LDA (VWN) gives orthorhombic CoAgSiGe [Pmc21] (remark: doubtful: it includes the strain energy of another functional's geometry) a ΔH_mix relative to CoAgSi2 (Pmc21) and CoAgGe2 (Pmc21) of -7.318 meV per atom.